DFT results

| crystal | symmetry | system | functional | result |
|---|---|---|---|---|
| GaAlSTeSe | P1 | P1 atomic arrangement with 36% mixed pairs | PBEsol | total energy with respect to the P1 configuration with 71% unlike-atom pairs -0.102 meV atom⁻¹ |
| Mg4Pt2Ag | R-3m | - | PBEsol | near-Fermi-level density of states (DOS, window half-width ≈ 0.2 eV) 0.354 states/eV per atom |